Compound  Space group  Case  Functional  Remark  Result
LaSi2  I41/amd, no. 141  0.2 at.% excess Si  PBEsol + dilute-defect thermodynamics  the same calculation in r2SCAN missed its lab check on diffusion in compounds  effective activation energy at 300 °C of diffusion by the Si vacancy, formation plus migration (along c) 1.77 eV; effective activation energy at 300 °C of diffusion by the La antisite-vacancy pair, formation plus migration (along c) 8.77 eV
TiN(111), with a full layer of O in the places of the next N, and H on one O in three  -  inhibitor layer of trimethoxy(propyl)silane (bound by Si(nPr)(OMe)3 + H* → SiC5H13O2* + CH4O), 1.62 nm² cell, 0.6 molecules per nm²  r²SCAN+rVV10  -  work function 3.28 eV